First-principles data

HSE06 + one-dimensional multiphonon theory predicts that Ba on Hf's site next to interstitial H in monoclinic HfO2 (space group P21/c) (net spin 1 μB at charge 0 and 0 μB at charge -1, in a metastable form at charge -1) (remark: one charge is never the lowest (negative U); the host also self-traps holes; from an extrapolated curve; near or past the s-wave limit, so it only shows fast capture; such values missed their lab check badly, and real capture can be far faster) has a direct multiphonon hole capture cross-section at 300 K, charge state -1 of 3e-14 cm², a direct multiphonon hole capture cross-section at 150 K, charge state -1 of 5.9e-14 cm², a direct multiphonon hole capture cross-section at 450 K, charge state -1 of 1.9e-14 cm², a C_p (300 K, direct multiphonon capture, defect charge q = -1 before capture) of 2e-07 cm³/s and an E_a of the hole-capture cross-section σ_p(T) around 300 K (initial charge state q = -1) of -0.03 eV.
transition-state theory on ωB97M-V//r²SCAN+rVV10 predicts that the reaction O-H* + InMe3 → O-InMe2* + CH4 (first ligand exchange) on α-quartz SiO2(10-10) terminated by vicinal silanols at 7.6 per nm² (1.31 nm² simulation cell) (remark: r2SCAN+rVV10 missed its lab check on barriers) has a log10 of the reaction rate per free site in s⁻¹ from the gas at 1 Torr and 100 °C of 2.6, a log10 of the reaction rate per free site in s⁻¹ from the gas at 1 Torr and 200 °C of 1.9, a log10 of the reaction rate per free site in s⁻¹ from the gas at 1 Torr and 300 °C of 1.5, a log10 of the reaction rate per free site in s⁻¹ from the gas at 1 Torr and 400 °C of 1.2, a log10 k (s⁻¹) for barrier crossing from the adsorbed state, 100 °C of 5.7 and a log10 k (s⁻¹) for barrier crossing from the adsorbed state, 200 °C of 7.1.